Simulation summary

Within r²SCAN, Sc5MgAg4 (#123) is found to have a ⟨q_Bader⟩(Sc) of 1.44 e, a ⟨q_Bader⟩(Mg) of -0.40 e and a ⟨q_Bader⟩(Ag) of -1.70 e.